Simulation summary

crystal, case, method, remark, adsorption energy before reaction (negative if bound) [eV], "reaction energy (from the separated reactants to the adsorbed products, before desorption) [eV]"
2×1-reconstructed Si(100) with each dimer atom terminated by one H, "reaction Si-H* + FeCp2 → Si-Fe(C5H5)* + CpH (ligand exchange on a hydrogen-ended surface), A = 1.18 nm² per surface cell", HSE06-D3(BJ)//r2SCAN+rVV10 with a ωB97M-V cluster correction, not checked against measurements, -0.59, 1.56